First-principles data

Q: What does DFT-HSE06 give for C substituting for Si near the SiO2/4H-SiC interfaces on the (0001) and (000-1) faces, model 3 (0.8 Å into the 4H-SiC from interface 1, the Si face, (0001), of 4H-SiC against SiO2, at a site bonded to 3 C + 1 O) (remark: one site in one model; one charge is only metastable; this method missed its lab check)?
A: The E(+1/0) − E_V in terms of the 4H-SiC valence band edge is -0.08 eV, the thermodynamic charge-transition level ε(+1/0) below the conduction-band minimum of 4H-SiC is 3.22 eV, the ε(+1/0) − E_VBM, a-SiO2 is 2.43 eV and the energy from the +1/0 transition level up to the amorphous SiO2 CBM is 5.04 eV.